Simulation summary

According to r2SCAN ΔSCF on r2SCAN+rVV10 geometries, a surface Cu atom (bonded to 9 Cu, and to N of the adsorbate; 0.1 Å above the adsorbate-free surface's top heavy atom; one of 3 alike) beside reacted FNO (split into F (on Cu) and NO (on Cu)) on bare Cu(111) (coverage 1.14 per nm²) (remark: its lab check passed, but had no case like this; other products may be lower) has a Cu 2p3/2 binding energy (referenced to the Fermi level, calibrated to one measured line) of 932.84 eV, a Cu 2p3/2 CLS relative to the substrate component of 0.04 eV, a Cu 2p3/2 CLS in the initial-state approximation, relative to the substrate peak of 0.21 eV and a screening component of the substrate-referenced copper 2p3/2 binding-energy shift of -0.17 eV.